Simulation summary

Within transition-state theory on r2SCAN+rVV10, the reaction [C2H5S2]* + HfCl4 → Cl* + [C2H5S2]HfCl3 at a full inhibitor layer of 1,2-ethanedithiol (bound by ethanedithiol + OH* → C2H5S2* + H2O; 3.3 per nm²) on amorphous HfO2 with 6.7 OH per nm² (1.19 nm² cell, gas at 10 Pa) (remark: not checked against measurements; one patch of a glass that a learned potential made; the separated products may be too high; with estimated vibrations) is found to have an Arrhenius activation energy for desorption of the gaseous product at 250 °C of 1.18 eV, a log10 A (s⁻¹) for desorption of the gaseous product at 250 °C of 20.2 and a log10[k_des(product) (s⁻¹)] at 250 °C of 8.8.
The reaction C6H5S* + H2 → PhSH + H* at a full inhibitor layer of benzenethiol (bound by PhSH → C6H5S* + ½ H2; 2.8 per nm²) on bare TiN(100) (1.78 nm² cell, gas at 10 Pa) was studied in transition-state theory on r2SCAN+rVV10 (remark: this method missed its lab check on layers' densities and losses; other bonds change too), where its Arrhenius activation energy for desorption of the gaseous product at 250 °C equals 1.46 eV, its log10 A (s⁻¹) for desorption of the gaseous product at 250 °C equals 18.0 and its log10[k_des(product) (s⁻¹)] at 250 °C equals 4.0.